{"compound": "trigonal Bi4SeS", "space_group": "P-3m1", "method": "DFT-LDA", "remark": "doubtful: it includes the strain energy of another functional's geometry", "formation energy per atom [eV/atom]": -0.20}
{"compound": "monoclinic Ti3Al7", "space_group": "C2/m", "system": "-3.6% biaxial strain in (001), no Poisson relaxation", "method": "DFT (PBEsol)", "average DOS within approximately ±0.2 eV of the Fermi level [states/eV per atom]": 0.457, "total energy per atom referenced to zero strain [meV atom⁻¹]": 40.56, "mean in-plane normal stress in the tension-positive convention [GPa]": -12.03}
{"compound": "NpTe", "space_group": "Fm-3m", "method": "r2SCAN meta-GGA", "remark": "doubtful", "modulus of rigidity (Hill average) [GPa]": 38.43, "Young's modulus (Voigt–Reuss–Hill average) [GPa]": 93.54, "c11 [GPa]": 185.0, "c12 [GPa]": -9.93, "c44 [GPa]": 18.19, "Poisson's ratio (Voigt–Reuss–Hill average)": 0.217}
{"compound": "tetragonal Ti4CoCu8Al3", "space_group": "P4/mmm", "system": "external pressure of 8 GPa", "method": "DFT (PBEsol)", "volume [Å^3/atom]": 12.5}
{"compound": "monoclinic C6H4FNO", "space_group": "P2_1", "method": "DD-PBE0", "theoretical min. direct gap [eV]": 3.060}
{"compound": "zincblende SiSn", "system": "(111) plane strained biaxially by +0.75%", "method": "evGW0@r2SCAN", "theoretical min. direct gap [eV]": 1.278}
{"compound": "monoclinic PbHg2SeTe2", "space_group": "Cm", "method": "DFT (PBEsol)", "conduction-band effective mass [m_0]": 0.16}
{"compound": "triclinic Mg3ZnGe2Si2O12", "space_group": "P1", "method": "r2SCAN meta-GGA", "unit cell dimension a [angstrom]": 5.077, "cell length b [angstrom]": 6.517, "lattice parameter c [angstrom]": 6.538, "D_calc [g/cc]": 4.181, "mean nearest-neighbor separation [angstrom]": 1.747}